DFT results

DFT-HSE06 run on TlNCl (space group Immm) finished: calculated minimum direct energy gap = 4.31 eV, calculated band gap with SOC = 4.02 eV, calculated lowest direct bandgap including spin-orbit interaction = 4.16 eV
DFT-r2SCAN run on AgAsO4 (space group C2/c, No. 15) finished: valence-band separation E_v1 − E_v2 = 0.04 eV
DFT-r2SCAN run on Ba4LaRu3O12 (barium lanthanum ruthenium oxide) (space group C2/m, No. 12) finished: net magnetization = 0.00 Bohr magnetons per atom
r2SCAN+U+rVV10 run on Tl2CdMnCl6 (thallium cadmium manganese chloride) (space group R-3, No. 148) finished: centroid of the occupied Mn 3d PDOS (E_VBM = 0) = -2.95 eV, 3p orbital population per Cl atom (occupied states) = 5.6, centroid of the occupied Cl 3p PDOS (E_VBM = 0) = -2.32 eV
r2SCAN+rVV10 run on BaAu2BiP (barium gold bismuth phosphide) (space group P21/m, No. 11) finished: interband ε_2 averaged over 800–2500 nm = 12
DFT-r2SCAN run on Hf2RhGe (hafnium rhodium germanide) (space group P21/m, No. 11) finished: interband imaginary permittivity ε″ at 3 eV = 14, interband imaginary permittivity ε″ at 5 eV = 11
r2SCAN+U shifted to the HSE06 gap run on In3CrO6 (indium chromium oxide) (space group P21/c, No. 14) finished: refractive index (589 nm, 20° from c) = 2.16, real part of the refractive index at 589 nm with the electric field 14° off the a axis = 2.18, refractive index along the b axis at 589 nm = 2.20
r2SCAN+rVV10 run on C11H8ClN3O (space group P-1, No. 2) finished: electron effective mass at 11° from the normal to the ab plane = 2.4 m₀, conduction-band effective mass at 8° from [110] = 8.1 m₀
DFT-r2SCAN run on AgZnPdF6 (silver zinc palladium fluoride) (space group C2/c, No. 15) finished: shear modulus G = 15.1 GPa, modulus of elasticity = 41.3 GPa, Poisson's ratio ν = 0.37, density ρ = 5.16 g/cm³, K = 44.7 GPa, universal anisotropy = 1.3
DFT-r2SCAN run on Ni2PdZn4 intermetallic (space group I4/mmm, No. 139) finished: Pd quadrupolar coupling magnitude = 120 MHz, highest Pd NQR frequency = 36.0 MHz, EFG V_zz (Zn) = 6.75 ×10²¹ V/m², EFG asymmetry parameter η at the Zn site = 0.05, Zn quadrupolar coupling magnitude = 19.9 MHz, highest Zn NQR frequency = 5.97 MHz
DFT-r2SCAN run on Mo2CuGa5 (space group Cmmm) finished: maximum ρλ over the transport axes = 69.0 ×10⁻¹⁶ Ω m²
DFT-r2SCAN run on potassium hexafluoroiodate (space group R-3, No. 148) finished: closest I–F contact distance = 2.00 Å, closest K–F contact distance = 2.86 Å